Simulation summary

Calculations on Ga(Ge) in LaPd2Ge2 [I4/mmm, no. 139] (25% Ga) with RPBE yield a density of states within about 0.4 eV of the Fermi energy of 0.626 states/eV per atom.
With PBE, we obtain for HFeSe2 [Pnnm, no. 58] (under +0.8% of biaxial strain in the (001) plane (on the ordered crystal's own axes)) (remark: doubtful: the average over energy may be far from the value at the Fermi level itself, and can even change the other way) a density of states within about 0.4 eV of the Fermi energy of 0.572 states/eV per atom and a spin polarisation in the vicinity of the Fermi level of -14.70 %.
With r2SCAN, we obtain for Li2Mg(100) [Cmcm, no. 63] (7.3 Å film) (remark: doubtful) a density of states within about 0.4 eV of the Fermi energy of 0.542 states/eV per atom.
With SCAN, we obtain for LiZr2Sb3 [P-4m2, no. 115] a density of states within about 0.4 eV of the Fermi energy of 0.464 states/eV per atom.
Calculations on O(N) (site 2 of 2) in Ti8CN3 [Cmmm, no. 65] (1 in 6) with PBEsol yield a density of states within about 0.4 eV of the Fermi energy of 0.523 states/eV per atom.
With LAK, we obtain for Nb12Al2GaSn [Fm-3, no. 202] a density of states within about 0.4 eV of the Fermi energy of 1.139 states/eV per atom.
Calculations on C(N) (site 1 of 4) in Hf5ZrN6 [P2/m, no. 10] (16.7% C) with SCAN yield a density of states within about 0.4 eV of the Fermi energy of 0.266 states/eV per atom.
With PBEsol, we obtain for Hf(Nb) (site 5 of 6) in Nb2AsP [Cm, no. 8] (5.56% Hf) a density of states within about 0.4 eV of the Fermi energy of 0.304 states/eV per atom.
Calculations on TiV2W3N6 [Imm2, no. 44] with r2SCAN yield a density of states within about 0.4 eV of the Fermi energy of 0.357 states/eV per atom and a ΔH_mix relative to VWN2 (Imm2) and TiWN2 (Imm2) of -1.320 meV atom⁻¹.
With PBEsol, we obtain for Ti4Pt3NiSi8 [Pm, no. 6] a density of states within about 0.4 eV of the Fermi energy of 0.591 states/eV per atom.
Calculations on V(Pt)^{0} in PtCuAl3 [P3m1, no. 156] (under +2% of biaxial strain in the (0001) plane, 45-atom cell) with PBE (remark: doubtful) yield a density of states within about 0.4 eV of the Fermi energy of 0.226 states/eV per atom.
Calculations on Sc(Hf) in HfTiSi2 [P21/m, no. 11] (under -0.8% of biaxial strain in the (001) plane (on the ordered crystal's own axes), 12.5% Sc) with PBEsol yield a density of states within about 0.4 eV of the Fermi energy of 0.371 states/eV per atom.
With LDA, we obtain for V(Ti)^{0} (site 2 of 3) in a sheet of ZrTi3Te4P2 (20-atom cell) a density of states within about 0.4 eV of the Fermi energy of 0.522 states/eV per atom.
With PBE, we obtain for Ni(Pt)^{0} in Cu3Au-type Pt3Ni (32-atom cell) a density of states within about 0.4 eV of the Fermi energy of 1.493 states/eV per atom, a largest atomic spin magnetic moment of 0.894 μ_B and a spin polarisation in the vicinity of the Fermi level of -0.68 %.
With PBEsol, we obtain for Nb(Ti) in HfZr2TiSi4 [Pm, no. 6] (1 in 4) a density of states within about 0.4 eV of the Fermi energy of 0.333 states/eV per atom.
Calculations on CoCuFe4O8 [F-43m, no. 216] with PBE+U yield a density of states within about 0.4 eV of the Fermi energy of 0.269 states/eV per atom, a spin polarisation in the vicinity of the Fermi level of 99.22 % and a largest atomic spin magnetic moment of 4.150 μ_B.
With r2SCAN, we obtain for Zr substituting for Ta (3-fold site) in Ta3AlC2 [P63/mmc] (16.7% Zr) a density of states within about 0.4 eV of the Fermi energy of 0.283 states/eV per atom.
With r2SCAN, we obtain for Sc(Ti) in B1 TiC (1 in 16) a density of states within about 0.4 eV of the Fermi energy of 0.146 states/eV per atom.
With TPSS, we obtain for Sr5Sb3O12 [P-1, no. 2] a density of states within about 0.4 eV of the Fermi energy of 0.094 states/eV per atom.
Calculations on Sn(In) (site 6 of 6) in In6N5P [P3m1, no. 156] (5.56% Sn) with TPSS yield a density of states within about 0.4 eV of the Fermi energy of 0.086 states/eV per atom.
With rSCAN, we obtain for Zr4TaNbW2C8 [P-1, no. 2] a density of states within about 0.4 eV of the Fermi energy of 0.305 states/eV per atom.
Calculations on F substituting for O in IrO2 [P42/mnm] (1 in 16) with PBE yield a density of states within about 0.4 eV of the Fermi energy of 0.474 states/eV per atom.
With PBEsol, we obtain for Se(Bi) in Tl2SbBi [P4/mmm, no. 123] (1 in 8) a density of states within about 0.4 eV of the Fermi energy of 0.523 states/eV per atom.
Calculations on As substituting for N in rock-salt TiN [Fm-3m] (1 in 16) with PBEsol yield a density of states within about 0.4 eV of the Fermi energy of 0.418 states/eV per atom.